Computed values

Mn on the Hf site (MnHf) in baddeleyite-type HfO2 (charge 0, spin 3/2, about C1 symmetry, nucleus: O with 1 Mn at 1.86 Å and 2 Hf at 2.08 to 2.09 Å, 1.86 Å from the atom with the most spin) was studied in DD-PBE0 on HSE06 geometries, where its isotropic ¹⁷O hyperfine coupling a equals 0.67 MHz, its axial ¹⁷O hyperfine coupling b (A∥ = a + 2b) equals 6.00 MHz, its quadrupole coupling eQVzz/h of ¹⁷O equals -5.46 MHz and its net spin on the atom (in its Voronoi cell) equals -0.042 electrons.

The C-C pair (CO–CSi) in quartz (SiO2) [P3221, No. 154] (charge +1, spin 1/2, about C1 symmetry, nucleus: O with 2 Si at 1.60 to 1.62 Å, 2.79 Å from the atom with the most spin) was studied in PBEsol on HSE06 geometries, where its isotropic ¹⁷O hyperfine coupling a equals -2.60 MHz, its axial ¹⁷O hyperfine coupling b (A∥ = a + 2b) equals -3.25 MHz, its quadrupole coupling eQVzz/h of ¹⁷O equals -4.61 MHz and its net spin on the atom (in its Voronoi cell) equals 0.019 electrons.

Within PBEsol on HSE06 geometries, an Al monovacancy (VAl) in θ-Al2O3 (charge +2, spin 3/2, on the Al site with 4 O at a mean 1.77 Å, about C1 symmetry, nucleus: O with 1 O at 1.32 Å and 1 Al at 2.16 Å, 6.36 Å from the atom with the most spin) (remark: a lower, rearranged state exists; the state is in doubt; the ground state is unsure) is found to have an isotropic ¹⁷O hyperfine coupling a of -8.69 MHz, an axial ¹⁷O hyperfine coupling b (A∥ = a + 2b) of -28.9 MHz, a quadrupole coupling eQVzz/h of ¹⁷O of 14.9 MHz and a net spin on the atom (in its Voronoi cell) of 0.539 electrons.